{"compound": "ThC2Cl2", "space_group": "Pmmn", "method": "r2SCAN+rVV10", "mean atomic volume [A^3/atom]": 20.8}
{"compound": "LiLuW2O8", "space_group": "C2/c", "method": "HSE06 hybrid DFT", "mean atomic volume [A^3/atom]": 12.1}
{"compound": "CaGd2BeO5", "space_group": "I4/mcm", "method": "DFT (PBE)", "mean atomic volume [A^3/atom]": 12.0}
{"compound": "Sr2NbMoO6", "space_group": "P21/c", "method": "HSE06 hybrid DFT", "theoretical bandgap energy [eV]": 1.23}